With HLE17, we obtain for U₃Si₂C₂ (I4/mmm) a magnetic moment of 1.04 μ_B/atom.

With SCAN, we obtain for MgCoFe2B (P4/mmm) a magnetic moment of 1.17 μ_B/atom.

With HISS, we obtain for Cu₃FeS₄ (I4̄2m) a magnetic moment of 0.38 μ_B/atom.

Calculations on MgTaCo₄Ga₂ (P4/mmm) with DFT (r2SCAN) yield a magnetic moment of 0.20 μ_B/atom.

Calculations on FeCuAl (P4/nmm) (AFM ↑↑↓↓) with PBEsol+SOC yield a magnetic moment of 0.00 μ_B/atom.

Calculations on Mn₂Ga₂S₅ (P6₃/mmc) (at the lattice parameters of Co₂Ga₂S₅) with rev-vdW-DF2 yield a magnetic moment of 0.84 μ_B/atom.

Calculations on BaVCl6 (R-3) (spins parallel) with TASK yield a magnetic moment of 0.12 μ_B/atom.

With BLYP, we obtain for CoPd₅ (P6̄2m) (all spins aligned parallel) a magnetic moment of 0.65 μ_B/atom.

Calculations on NiO₂ (nickel dioxide) (P4₂/mnm) with hybrid DFT (HSE06) yield a magnetic moment of 0.00 μ_B/atom.

Calculations on MgMnCu₄Cd₂ (P4/mmm) with vdW-DF2 yield a magnetic moment of 0.00 μ_B/atom.

With vdW-DF, we obtain for Sr₂CoB₂O₆ (C2/m) (+3% isotropic strain within the (001) plane) a magnetic moment of 0.27 μ_B/atom.

Calculations on CsCrSO6 (P312) (spins 120° spiral) with DFT (LDA) yield a magnetic moment of 0.00 μ_B/atom.

With DFT (PBEsol), we obtain for Fe₄Ni₃ (I4/mmm) (under uniaxial strain of -3.6% in the [001] direction) a magnetic moment of 1.62 μ_B/atom.

With DFT (r2SCAN), we obtain for CsUAuS₃ (Cmcm) (remark: doubtful: the cell isn't fully relaxed) a magnetic moment of 0.33 μ_B/atom.

With hybrid DFT (HSE06), we obtain for paramelaconite (Cu₄O₃) (-0.8% isotropic strain within the (110) plane) a magnetic moment of 0.29 μ_B/atom.

With DFT (PBEsol), we obtain for Fe₅CoPd₄ (Cmmm) a magnetic moment of 1.69 μ_B/atom.